Q: What does optB88-vdW//r2SCAN+rVV10 give for the reaction Si(nPr)(OMe)3 → Si(nPr)(OMe)2* + OMe* (with one of the surface's OH pulled off it and onto the Si; Si(nPr)(OMe)3 = trimethoxy(propyl)silane) on hydroxylated m-ZrO$_{2}$($\bar{1}$11) with 4.5 bridging OH/nm² (in-plane cell area 1.33 nm²) (remark: r2SCAN+rVV10 missed its lab check on barriers; a higher saddle may lie on the way)?
A: The transition-state energy (relative to the separated reactants) is -1.43 eV.

Q: What does r2SCAN+rVV10 give for the reaction MoO2Cl2 → MoO2Cl2* (between the inhibitors) at a full inhibitor layer of 3-hexyne (bound by hexyne + H* → C6H11*; 2.8 per nm²), less one molecule per cell, on wurtzite CoO(0001) with 5.7 bridging OH per nm² (a model of cobalt's native oxide) (1.40 nm² cell) (remark: not checked against measurements; a lower path may exist; a surface atom is drawn up, over an unknown barrier; the reference layer relaxed to a lower form; the top may be a constrained point on the way into the layer)?
A: The transition-state energy (relative to the separated reactants) is -0.12 eV and the activation barrier (from the adsorbed state) is 2.09 eV.

Task: estimate the optB88-vdW//r2SCAN+rVV10 result for the reaction [C4H9O3P]H* + Ru(EtCp)2 → [C4H9O3P]Ru(EtCp)* + EtCpH (Ru(EtCp)2 = bis(ethylcyclopentadienyl)ruthenium) at a full inhibitor layer of butylphosphonic acid (bound by BuPO3H2 → PC4H10O3* + ½ H2; 5.4 per nm²) on clean Co(0001) surface (in-plane cell area 1.47 nm²) (remark: not checked against measurements; from a constrained structure, not a true saddle).
Answer: transition-state energy (relative to the separated reactants) 7.32 eV and activation barrier (from the adsorbed state) 7.98 eV

Task: estimate the rev-vdW-DF2//r2SCAN+rVV10 result for the reaction [C6H5N]H* + Ru(EtCp)2 → [C6H5N]Ru(EtCp)* + EtCpH (Ru(EtCp)2 = bis(ethylcyclopentadienyl)ruthenium) at a full inhibitor layer of aniline (bound by aniline → C6H6N* + H*; 1.4 per nm²), less one molecule per cell, on dried non-crystalline SiO$_{2}$ featuring exposed, strained Si sites and free OH groups at an areal density of 1.4 nm⁻² (in-plane cell area 1.45 nm²) (remark: not checked against measurements; one patch of a glass that a learned potential made; the slab has a lower form).
Answer: transition-state energy (relative to the separated reactants) 1.82 eV, reaction energy (from the separated reactants to the adsorbed products) 0.77 eV and reaction energy (from the separated reactants to the separated products) 1.97 eV